First-principles data

Within HSE, Sr<sub>2</sub>AlVO<sub>5</sub> (space group #46) is found to have a max abs(m) in V atomic spheres of 1.51 μB.
Within HSE, Rb<sub>3</sub>Nb<sub>2</sub>Br<sub>9</sub> (space group #194) is found to have a max abs(m) in Nb atomic spheres of 0.60 μB.
Within HSE, NaFe<sub>3</sub>O<sub>5</sub> (space group #58) is found to have a max abs(m) in Fe atomic spheres of 4.00 μB and a max abs(m) in O atomic spheres of 0.20 μB.
Li<sub>3</sub>Fe<sub>2</sub>HP<sub>4</sub>O<sub>14</sub> (space group #2) was studied in HSE, where its max abs(m) in Fe atomic spheres equals 3.42 μB.
Within HSE, CsHgBeF6 (space group C2) is found to have a max abs(m) in Hg atomic spheres of 0.33 μB and a max abs(m) in F atomic spheres of 0.17 μB.
Within HSE, Gd<sub>3</sub>YFe<sub>4</sub>O<sub>12</sub> (space group #6) is found to have a max abs(m) in Gd atomic spheres of 6.87 μB and a max abs(m) in Fe atomic spheres of 3.99 μB.
Within HSE, MnSeO3 (space group Pnma) is found to have a max abs(m) in Mn atomic spheres of 4.28 μB. Measurements on it find an ordered moment of 4.64 μB (perovskite, for Mn, 2.6 K, neutron powder diffraction).
double perovskite Bi<sub>2</sub>FeCrO<sub>6</sub> was studied in HSE, where its max abs(m) in Fe atomic spheres equals 3.98 μB, its max abs(m) in Cr atomic spheres equals 2.38 μB and its max abs(m) in O atomic spheres equals 0.12 μB.
Within HSE, Ba<sub>2</sub>YCu<sub>2</sub>CoO<sub>7</sub> (space group #47) is found to have a max abs(m) in Co atomic spheres of 1.71 μB and a max abs(m) in Cu atomic spheres of 0.67 μB.
Cs3K(O2)3 (space group R-3c) was studied in HSE, where its max abs(m) in O atomic spheres equals 0.23 μB.
Within HSE, Ta<sub>4</sub>MoS<sub>8</sub> (space group #164) is found to have a max abs(m) in Ta atomic spheres of 0.38 μB and a max abs(m) in Mo atomic spheres of 0.26 μB.
Within HSE, CeAc<sub>2</sub>UN<sub>4</sub> (space group #10) is found to have a max abs(m) in U atomic spheres of 0.91 μB and a max abs(m) in Ce atomic spheres of 0.86 μB.
Within HSE, Mo<sub>2</sub>O<sub>5</sub> (space group #82) is found to have a max abs(m) in Mo atomic spheres of 1.00 μB and a max abs(m) in O atomic spheres of 0.11 μB.
Within HSE, NaPtIrO6 (space group P-31c) is found to have a max abs(m) in Ir atomic spheres of 0.67 μB and a max abs(m) in O atomic spheres of 0.24 μB.
Within HSE, SrFeP<sub>2</sub>O<sub>7</sub> (space group #14) is found to have a max abs(m) in Fe atomic spheres of 3.41 μB.
Within HSE, CsFeF<sub>3</sub> (space group #65) is found to have a max abs(m) in Fe atomic spheres of 3.53 μB.